DFT results

cyclo[CH2CH2CH2CH2CH](ads) → cyclo[CH2CH2CH2CHCH](ads) + H(ads) over Si-terminated NiSi2 (111) by rev-vdW-DF2 (remark: this method missed its lab check) → activation energy from the adsorbed reactant 1.52 eV
the reaction CH3CHCH2* → CH3CHCH* + H* on Al/Co-terminated CoAl(110) by rev-vdW-DF2 (remark: this method missed its lab check) → activation energy from the adsorbed reactant 0.27 eV, saddle-point energy with respect to the gaseous reactant -1.12 eV
SiBr2* → SiBr* + Br* on Mo(111) by r2SCAN+rVV10//rev-vdW-DF2 (remark: the same calculation in rev-vdW-DF2 missed its lab check; a reactant or product has no intact minimum; further bonds break past the saddle) → activation energy from the adsorbed reactant 0.05 eV, saddle-point energy with respect to the gaseous reactant -4.11 eV
CH3CH2CH2CH(ads) → CH3CH2CH2C(ads) + H(ads) on NiSi(010) (Ni/Si termination, b < a < c) by RPBE//rev-vdW-DF2 → activation energy from the adsorbed reactant 0.86 eV
bond cleavage in adsorbed NH2 yielding NH* + H* on the Mo/Si termination of tetragonal MoSi2(110) by r2SCAN+rVV10//rev-vdW-DF2 (remark: the same calculation in rev-vdW-DF2 missed its lab check; a much lower path may exist) → activation energy from the adsorbed reactant 1.20 eV
SiBr2(CH3)2* → SiBr(CH3)2* + Br* on W(110) by RPBE//rev-vdW-DF2 (remark: the barrier may be too low, as DFT didn't follow the whole path; the reactant is unbound in this method, so this means little; the top lies below the separated reactants or products) → activation energy from the adsorbed reactant 0.44 eV
H loss from cyclo[C(CH2CH3)CH2CH2CH2CH2CH]* to the surface, giving cyclo[C(CH2CH3)CH2CH2CH2CHCH]* + H*, on Ru(10-11) by rev-vdW-DF2 (remark: this method missed its lab check) → activation energy from the adsorbed reactant 0.11 eV, saddle-point energy with respect to the gaseous reactant -1.52 eV
reaction SiN(CH3)2* → N(CH3)2* + Si* on Si-terminated MnP-type RhSi(011) (axes b < a < c) by optB88-vdW//rev-vdW-DF2 (remark: the same calculation in rev-vdW-DF2 missed its lab check) → activation energy from the adsorbed reactant 0.14 eV